DFT results

Crystal  Space group  Case  Theory  DOS near E_F (about ±0.4 eV) [states/eV per atom]  Degree of spin polarisation around E_F [%]  M_tot per cell [μB]  Maximum site-projected spin moment [μB]
cubic Fe11Si5  Pm-3m  Sb dopant on a Si site (site 2 of 3), 10% Sb doping  r2SCAN  0.760  -32.13  41.24  2.729